DFT results

(112̄0)-oriented CuS₂Sc surface (space group P3m1, #156)
functional: r²SCAN+rVV10
surface energy: 0.91 J m⁻²

(100)-oriented AlO₆TaZr surface (space group P4₂nm, #102)
functional: r²SCAN
surface energy: 1.34 J m⁻²

Ba2H3Br (space group P-3m1), (11-20) surface
functional: r²SCAN
surface energy: 0.45 J m⁻²

(120)-oriented orthorhombic silicon disulfide surface
functional: r²SCAN+rVV10
surface energy: 0.12 J m⁻²

(113)-oriented InPt₅Si surface (space group P4/mmm, #123)
functional: r²SCAN
surface energy: 1.73 J m⁻²

(101̄)-oriented KSb₂Se₄ surface (space group P1̄, #2)
functional: r²SCAN
surface energy: 0.13 J m⁻²

(001)-oriented AlFe₃Ni₄ surface (space group I4/mmm, #139)
functional: r²SCAN
surface energy: 2.40 J m⁻²

(010)-oriented O₂Sb₂Sr₅ surface (space group Ima2, #46)
functional: r²SCAN
surface energy: 0.64 J m⁻²